We ran r²SCAN+rVV10 on Tl2RuBr6 in C2/m, monoclinic and found that its net spin moment is 0.00 μB/atom.
We ran r²SCAN on Fe4Ni15Pt in P4/mmm, tetragonal and found that its electronic density of states at the Fermi level N(EF) is 0.71 per eV per atom.
When CuCdCr4Se8 in F-43m, cubic is calculated with r²SCAN, the electronic density of states at the Fermi level N(EF) is 0.34 per eV per atom.
We ran r²SCAN on Ti2RhPd in P4/mmm, tetragonal and found that its elastic constant C11 is 233 GPa, its elastic constant C12 is 156 GPa, its elastic constant C13 is 155 GPa, its elastic constant C33 is 270 GPa, its elastic constant C44 is 74.0 GPa and its elastic constant C66 is 95.6 GPa.
When YRhCu4 in Cmmm, orthorhombic is calculated with r²SCAN, the elastic constant C11 is 208 GPa, the elastic constant C12 is 107 GPa, the elastic constant C13 is 90.0 GPa, the elastic constant C22 is 213 GPa, the elastic constant C23 is 98.7 GPa and the elastic constant C33 is 262 GPa.
We ran r²SCAN on SrIrGa4 in Pmma and found that its electronic density of states at the Fermi level N(EF) is 0.26 per eV per atom.
When CsV2WO8 in P-3m1, trigonal is calculated with r²SCAN+U, the 5p-projected electron count per Cs site in the occupied bands is 6.0, the DOS-weighted average of E − EF over occupied Cs 5p states is -8.15 eV, the 3d-projected electron count per V site in the occupied bands is 3.0, the DOS-weighted average of E − EF over occupied V 3d states is -5.33 eV, the 5d-projected electron count per W site in the occupied bands is 3.1 and the DOS-weighted average of E − EF over occupied W 5d states is -6.32 eV.
We ran r²SCAN on Sc3RuRh2 in P4/mmm, tetragonal and found that its Sc–Ru nearest-neighbor distance is 2.75 Å and its Sc–Rh nearest-neighbor distance is 2.76 Å.
When GdRuGa3 in Pm-3m, cubic is calculated with r²SCAN, the optical reflectivity R at 450 nm is 50 %, the optical reflectivity R at 550 nm is 54 %, the optical reflectivity R at 633 nm is 52 % and the optical reflectivity R at 650 nm is 53 %.
When C16H12F3NO3 in P-1, triclinic is calculated with r²SCAN+rVV10 shifted to the HSE06 gap, the real part of the refractive index at 589 nm with the electric field 4° off the a axis is 1.53, the n (λ = 589 nm, E at 30° to c) is 1.89 and the index of refraction at 589 nm along a principal axis tilted 40° from b is 2.64.
We ran r²SCAN on Pd6CuAg2 in Fmmm and found that its enthalpy of formation is -0.03 eV atom⁻¹.
When Ce2At3Br3 in P-6, hexagonal is calculated with r²SCAN+rVV10 shifted to the HSE06 gap, the threshold energy for direct absorption of 1 per micrometer is 3.27 eV, the calculated blueshift of the absorption onset from the bandgap is 0.03 eV, the threshold energy for direct absorption of 10 per micrometer is 4.14 eV, the linear absorption coefficient (direct transitions, 589 nm) is 0.00 per μm and the photovoltaic efficiency limit of a 0.5 μm film from direct optical transitions is 0.6 %.
We ran r²SCAN on Mn3NiPt12 in P4/mmm, tetragonal and found that its Ni–Pt nearest-neighbor distance is 2.73 Å, its nearest-neighbour spacing d(Pt–Pt) is 2.73 Å and its Mn–Pt nearest-neighbor distance is 2.75 Å.
We ran r²SCAN on CaMgF4 in C2/c, monoclinic and found that its 2p-projected electron count per F site in the occupied bands is 5.8 and its band center ε_2p − E_VBM of occupied F states is -1.35 eV.
We ran r²SCAN on Mg8PdBi2 in C2/m, monoclinic and found that its main component Vzz of the EFG tensor at Pd is -4.66 ×10²¹ V/m², its Pd quadrupolar asymmetry parameter ηQ is 0.71, its absolute value of eQV_zz/h at the palladium nucleus is 74.4 MHz, its highest pure quadrupole resonance frequency of palladium is 20.6 MHz, its main component Vzz of the EFG tensor at Bi is 12.1 ×10²¹ V/m² and its Bi quadrupolar asymmetry parameter ηQ is 0.46.
When SnBi2 in C2/m, monoclinic is calculated with r²SCAN+rVV10, the unscreened free-electron (Drude) plasma energy is 8.95 eV, the lowest bare plasma energy over all polarisations is 7.89 eV, the energy of the lowest-lying plasmon is 5.12 eV, the Q_LSP (−ε′/ε″) at 633 nm is 5.9, the percentage of solar radiation absorbed by an opaque slab is 5 % and the visible light transmission (VLT) through a 10 nm film is 23 %.
When (O2)BiF6 in P-1, triclinic is calculated with r²SCAN+rVV10, the 6s-projected electron count per Bi site in the occupied bands is 0.9, the band center ε_6s − E_VBM of occupied Bi states is -7.75 eV, the 6p-projected electron count per Bi site in the occupied bands is 0.8, the band center ε_6p − E_VBM of occupied Bi states is -3.30 eV, the 2p-projected electron count per O site in the occupied bands is 3.3 and the band center ε_2p − E_VBM of occupied O states is -6.64 eV.
We ran r²SCAN on HfVSn in P4/nmm and found that its electronic density of states at the Fermi level N(EF) is 0.48 per eV per atom.
We ran HSE06 on Li4MoBr6F in F-43m, cubic and found that its calculated smallest valence-to-conduction band separation at the same k-point is 3.19 eV.
We ran r²SCAN on C15 Au2Pb and found that its modulus of rigidity (G) is 22.3 GPa, its Young's modulus E is 62.1 GPa, its Poisson ratio is 0.39, its mass per unit volume is 15.3 g/cm³, its modulus of hydrostatic compression is 95.9 GPa and its universal elastic anisotropy index is 0.00.
We ran r²SCAN+rVV10 shifted to the HSE06 gap on Ba8Te4Se3S in R-3m, rhombohedral and found that its calculated blueshift of the absorption onset from the bandgap is 0.33 eV, its threshold energy for direct absorption of 10 per micrometer is 2.97 eV, its linear absorption coefficient (direct transitions, 589 nm) is 0.00 per μm and its photovoltaic efficiency limit of a 0.5 μm film from direct optical transitions is 7.6 %.
When RbAgC2 in P4/mmm, tetragonal is calculated with r²SCAN, the ab-plane effective electron mass is 1.0 m_0 and the conduction-band effective mass along c is 0.35 m_0.
When Li2PtPoO6 in Pnn2, orthorhombic is calculated with r²SCAN, the average Bader volume per Li atom is 3.0 Å3, the average Bader volume per Pt atom is 12.2 Å3, the average Bader volume per Po atom is 12.8 Å3 and the average Bader volume per O atom is 13.4 Å3.
When LuCmN2 in R-3m, rhombohedral is calculated with r²SCAN, the magnetic moment per Cm site is 6.46 μ_B and the N atomic magnetic moment μ(N) is -0.07 μ_B.